Simulation summary

When CaBiS2Br in C2/m (+2% biaxial strain in the (010) plane) is calculated with MACE-MPA-0 (machine-learned potential), the volume is 29 Å³ per atom.
We ran LDA on AlZnSc2 in P4/mmm (+3% (110) biaxial strain) and found that its electronic density of states near the Fermi level (within about 0.2 eV) is 0.702 states/eV per atom and its mean Fermi speed is 3.280 10⁵ m/s.